DFT results

- the reactant complex of the gas-phase protolysis Sc(Me-amd)Cp2 + CH3OH → Sc(CH3O)Cp2 + HMe-amd, singlet; HMe-amd: N,N'-dimethylacetamidine, Me-amd: N,N'-dimethylacetamidinate: ωB97X-D3(BJ) interatomic distance R(Sc-N) for the bond cleaved during the reaction 2.19 Å, Mayer bond index of the Sc-N bond that the reaction cleaves 1.08, interatomic distance R(H-O) for the bond cleaved during the reaction 0.97 Å, Mayer bond index of the H-O bond that the reaction cleaves 0.93, d(Sc–O) for the bond formed by the reaction 4.38 Å, Mayer bond order of the Sc–O bond formed in the reaction 0.00
- reactant complex of the gas-phase ligand exchange Sc(Me-amd)Cp2 + AlH3 → ScHCp2 + AlH2(Me-amd), singlet; Me-amd: N,N'-dimethylacetamidinate: ωB97X-D3(BJ) interatomic distance R(Sc-N) for the bond cleaved during the reaction 2.21 Å, Mayer bond index of the Sc-N bond that the reaction cleaves 0.92, interatomic distance R(Al-H) for the bond cleaved during the reaction 1.60 Å, Mayer bond index of the Al-H bond that the reaction cleaves 0.94, d(Sc–H) for the bond formed by the reaction 3.88 Å, Mayer bond order of the Sc–H bond formed in the reaction 0.00